| Formula | Space group | Case | Method | Remark | Result |
|---|---|---|---|---|---|
| orthorhombic Ir1 Nb1 Si1 | Pnma, No. 62 | - | LDA | - | near-Fermi-level density of states (DOS, window half-width ≈ 0.4 eV) 0.399 states/eV per atom |
| monoclinic Mo2 N2 Ta1 W1 | P21/m, No. 11 | -1.5% uniaxial strain along [100] | rev-vdW-DF2 | - | near-Fermi-level density of states (DOS, window half-width ≈ 0.4 eV) 0.324 states/eV per atom |
| rhombohedral C1 N3 Ti4 | R-3m, No. 166 | +3% biaxial strain in the (0001) plane | PBEsol | - | (0001) out-of-plane strain -1.863 % |
| cubic In2 O1 | Pn-3m, No. 224 | - | PBEsol | - | near-Fermi-level density of states (DOS, window half-width ≈ 0.2 eV) 0.509 states/eV per atom; single-crystal elastic constant C11 75.48 GPa; single-crystal elastic constant C12 47.91 GPa; single-crystal elastic constant C44 -8.54 GPa |
| monoclinic La3 O6 Y1 | Cm, No. 8 | +1% biaxial strain in the (001) plane | PBEsol | doubtful | harmonic mean of the directional hole effective masses 2.304 mₑ |
| monoclinic Cl2 S3 | P21/c, No. 14 | - | r2SCAN+D3(BJ) | - | mean distance between the S site and its first-shell neighbors 2.514 Å |
| cubic K2SiF6 | - | - | r2SCAN | - | CBM effective mass 0.56 mₑ |
| rhombohedral As2 Ca1 Ga2 | R-3m, No. 166 | - | PBE | - | cell volume per atom 23.7 A^3/atom |